Computed values

PBEsol gives rhombohedral In2O3 a frequency of the lowest Γ-point optical mode (negative values denote imaginary frequencies) of 121.8 cm⁻¹.
r²SCAN predicts that BaGaGeH (space group P3m1) (+3% (11-20) biaxial strain) has a frequency of the lowest Γ-point optical mode (negative values denote imaginary frequencies) of 88.44 cm⁻¹.
MACE-MPA-0+D3(BJ) (machine-learned potential) predicts that In4Se3S (space group P3m1) has a frequency of the lowest Γ-point optical mode (negative values denote imaginary frequencies) of 19.79 cm⁻¹.
PBE+D3(BJ) gives CdZnSSe (space group P3m1) (pressure: 6 GPa) a frequency of the lowest Γ-point optical mode (negative values denote imaginary frequencies) of 19.44 cm⁻¹.
SevenNet-0 (machine-learned potential) predicts that HfGeO4 (space group P-421m) has a frequency of the lowest Γ-point optical mode (negative values denote imaginary frequencies) of 108.4 cm⁻¹.
LDA gives ZrTiSiN (space group R3m) a frequency of the lowest Γ-point optical mode (negative values denote imaginary frequencies) of 167.1 cm⁻¹.
rVV10 predicts that TaNbS4 (space group P-6m2) (+2.4% (0001) biaxial strain) has a frequency of the lowest Γ-point optical mode (negative values denote imaginary frequencies) of 29.56 cm⁻¹.
PET-OMat-S+D3(BJ) (machine-learned potential) gives Hf2IrAgSn2 (space group R3m) a frequency of the lowest Γ-point optical mode (negative values denote imaginary frequencies) of 67.54 cm⁻¹.
PET-OMat-S+D3(BJ) (machine-learned potential) gives Ga4TeSe2S (space group P3m1) a frequency of the lowest Γ-point optical mode (negative values denote imaginary frequencies) of 13.57 cm⁻¹.
PBEsol predicts that GaScN2 (space group P3m1) has a frequency of the lowest Γ-point optical mode (negative values denote imaginary frequencies) of 144.7 cm⁻¹, an average electronic part of the relative permittivity of 6.602, a mean long-wavelength refractive index of 2.570 and a signed birefringence (n_ε − n_ω) of -0.038.
PET-MAD-S 1.6 (machine-learned potential) predicts that In7CCl12 (space group R-3) has a frequency of the lowest Γ-point optical mode (negative values denote imaginary frequencies) of -222.0 cm⁻¹.
PBEsol predicts that LiZrPt2 (space group Fm-3m) has a frequency of the lowest Γ-point optical mode (negative values denote imaginary frequencies) of 94.38 cm⁻¹.
MACE-MPA-0+D3(BJ) (machine-learned potential) gives cristobalite-type BPO4 (space group I-4) (+0.75% biaxial strain in the (001) plane) a frequency of the lowest Γ-point optical mode (negative values denote imaginary frequencies) of 221.2 cm⁻¹.
PBEsol predicts that K2Na3F5 (space group I4/mmm) has a frequency of the lowest Γ-point optical mode (negative values denote imaginary frequencies) of 61.86 cm⁻¹, an average electronic part of the relative permittivity of 1.961, a mean long-wavelength refractive index of 1.400 and a signed birefringence (n_ε − n_ω) of -0.012.
MACE-MPA-0 (machine-learned potential) gives Sr2HfNbO6 (space group Pmmm) a frequency of the lowest Γ-point optical mode (negative values denote imaginary frequencies) of -44.15 cm⁻¹.
PBE gives K2PtSeS (space group Pmmm) (-2.4% biaxial strain in the (001) plane) a frequency of the lowest Γ-point optical mode (negative values denote imaginary frequencies) of 34.93 cm⁻¹.